Calculated properties

| Crystal | Space group | Case | Method | Average DOS within approximately ±0.2 eV of the Fermi level [states/eV per atom] |
|---|---|---|---|---|
| BaMg5Au2 | Immm | (010) surface, 12.4 Å film | MVS | 0.560 |